First-principles data

La2CeSn3Bi6 [No. 12] was studied in PBEsol, where its mass per unit volume equals 9.868 g/cm^3, its avg. NN distance rNN equals 3.372 Å, its cell parameter a equals 11.72 Å, its b equals 6.963 Å, its c equals 8.367 Å and its β angle of the conventional unit cell equals 91.99 deg.